The Ge_Si substitutional defect at a (0001) double Shockley SF (DSSF) with (6,2) stacking in SiC (P6_3mc, No. 186) (4H polytype, Zhdanov notation read towards the Si face, charge state 0) was studied in r2SCAN (VASP) (remark: not checked against measurements), where its segregation energy E_seg from a hexagonal site in the bulk to the site nearest the stacking-fault plane (negative values indicate attraction) equals 0.018 eV.